Computed values

Q: What does r²SCAN+rVV10 give for Be3N2 (beryllium nitride) in Ia-3, cubic?
A: The energy of formation is -1.3 eV per atom.
When it is measured, the formation enthalpy is -1.2194 eV/atom (cubic, 298.15 K).